Simulation summary

At the r2SCAN+rVV10 level, a substrate-free HfO2 film 2 cation layers thick, cut parallel to the (001) plane of the antipolar Pbca crystal (orientation given in the axes of a 10.0 × 5.2 × 5.0 Å cell, both faces clean) (remark: not checked against measurements; the film left that phase as it relaxed, and what it became depends on the search) shows a mean d(M–O_4c) at the surface of 2.18 angstrom and a Bader partial charge averaged over surface oxygen atoms bridging 4 cations of -1.36 e.